Calculated properties

Sc3Ir2Au [P4/mmm] was studied in r²SCAN, where its formation energy from the elements equals -1.03 eV per atom. Within r²SCAN shifted to the HSE06 gap, NaRaBO3 [C2/m] is found to have a refractive index at 35° from [001] at a wavelength of 589 nm of 1.72, a refractive index at 589 nm for light polarized along b of 1.75 and a n(589 nm) at 27° from the a axis of 1.75.